Simulation summary

- Mg2Cu3Be (P4332): r2SCAN meta-GGA formation energy -0.13 eV per atom
- trigonal Zr₉C₈ (P-31m, No. 162): r2SCAN meta-GGA formation energy -1.00 eV per atom
- triclinic Ir₄Si₃As₂Te₃ (P-1, No. 2): r2SCAN+rVV10 formation energy -0.53 eV per atom
- WRe3ON7H4 (Pm), no spin: r2SCAN+rVV10 formation energy -0.51 eV per atom
- trigonal TaV₁₃S₂₆ (P-3, No. 147): r2SCAN meta-GGA formation energy -1.08 eV per atom
- monoclinic Sr₂Pt(OH)₂S₂ (C2/m, No. 12): HSE06 hybrid DFT formation energy -1.64 eV per atom
- TlBi2GaO6 (Pcc2): r2SCAN meta-GGA formation energy -1.32 eV per atom
- β-Ge3N4 (P63/m): r2SCAN meta-GGA formation energy -0.14 eV per atom [expt.: Ge3N4 (phase not stated): formation enthalpy -15.1 kcal/mol (298 K)]
- tetragonal LuPaO₄ (P4₂/mmc, No. 131): HSE06 hybrid DFT formation energy -3.84 eV per atom
- KNi4Ge3 (P4/mmm): r2SCAN meta-GGA formation energy -0.14 eV per atom
- orthorhombic Ni₂HfRe₃O₁₂ (Cmmm, No. 65): r2SCAN meta-GGA formation energy -1.88 eV per atom
- trigonal NaTi₉Ta₃C₈O₆ (P31m, No. 157): r2SCAN meta-GGA formation energy -1.70 eV per atom
- rhombohedral Mg₁₀Al₃O₄(NH)₂(CN₂)₈F (R3m, No. 160): r2SCAN+rVV10 formation energy -1.23 eV per atom
- triclinic Zn₁₅InGe₁₅BiSb₃₂ (P1, No. 1): HSEsol formation energy -0.02 eV per atom
- tetragonal ZnNi₃O₄ (I4/mmm, No. 139): HSE06 hybrid DFT formation energy -1.46 eV per atom
- α-Bi₅O₇I: r2SCAN+rVV10 formation energy -1.32 eV per atom
- monoclinic In₁₂Ga₁₁Si₂P₂₃ (Cm, No. 8): r2SCANh formation energy -0.40 eV per atom
- orthorhombic stannic sulfide (Ibam, No. 72): r2SCAN+rVV10 formation energy -0.36 eV per atom [expt.: SnS2 (hexagonal, P-3m1): formation enthalpy -153.6 kJ/mol (298.15 K)]
- Hf4Ir2Pd2Sn2SbAs (R3m): r2SCAN meta-GGA formation energy -0.88 eV per atom
- tetragonal Mo₅As₄ (I4/m, No. 87): r2SCAN meta-GGA formation energy -0.32 eV per atom
- monoclinic LiGa₃Al₂Te₂Se₆ (C2, No. 5): r2SCAN+rVV10 formation energy -0.80 eV per atom
- TaNbSi (Fmmm): r2SCAN meta-GGA formation energy -0.62 eV per atom
- orthorhombic YMo₄Ge₂ (Pnnm, No. 58): DFT (PBEsol) formation energy -0.26 eV per atom
- cubic Co₅Zn₈ (I-43m, No. 217): r2SCAN meta-GGA formation energy 0.00 eV per atom